Calculated properties

1. gas-phase dissociation Si(OtBu) → Si + OtBu: PBE0-D3(BJ)//ωB97X-D3(BJ) (remark: not checked against measurements) bond dissociation energy at 0 K 4.47 eV